DFT results

We ran r²SCAN on trigonal MoTiAs2 in P-3m1 and found that its density is 7.40 g/cm³, its energy above competing phases is 81 meV/atom, its cohesive energy is 4.62 eV/atom and its states at Fermi level is 0.46 per eV per atom.
When LiNb10O18 in P21/c is calculated with r²SCANh, the density is 5.75 g/cm³ and the energy above competing phases is 36 meV/atom.
When orthorhombic Ti4Fe2ZnCaO12 in Immm is calculated with r²SCAN+U, the density is 4.79 g/cm³ and the energy above competing phases is 34 meV/atom.
When Pr2CF2 in P-3m1 is calculated with rev-vdW-DF2, the density is 6.38 g/cm³ and the energy above competing phases is 4 meV/atom.
When trigonal AgRbGeF6 in P312 is calculated with r²SCAN+rVV10, the density is 3.99 g/cm³, the energy above competing phases is 47 meV/atom and the cohesive energy is 4.01 eV/atom.
When tetragonal BiLaO2I2 in P4mm is calculated with r²SCAN+D4, the density is 6.79 g/cm³ and the energy above competing phases is 21 meV/atom.
We ran r²SCAN on Zr5CrSb2 in I4/mcm and found that its density is 7.19 g/cm³, its energy above competing phases is 33 meV/atom, its cohesive energy is 5.15 eV/atom and its states at Fermi level is 0.75 per eV per atom.
We ran r²SCAN+U+rVV10 on rhombohedral Mn3Rb2Br8 in R-3m and found that its density is 3.80 g/cm³ and its energy above competing phases is 46 meV/atom.
We ran r²SCAN on Ba3In in P63/m and found that its density is 4.51 g/cm³ and its cohesive energy is 2.48 eV/atom.
We ran r²SCAN+rVV10 on β-GaS in P63/mmc and found that its density is 3.93 g/cm³, its energy above competing phases is -91 meV/atom and its cohesive energy is 3.83 eV/atom. In experiments on GaS (P63/mmc), the density is 3.86 g/cm³ (298 K).
We ran r²SCAN+U on triclinic BaMo4P6O24 in P1 and found that its density is 3.77 g/cm³ and its energy above competing phases is 4 meV/atom.
We ran r²SCAN+rVV10 on tetragonal SnCdLi2S4 in I-42m and found that its density is 3.47 g/cm³, its energy above competing phases is -8 meV/atom and its cohesive energy is 3.53 eV/atom.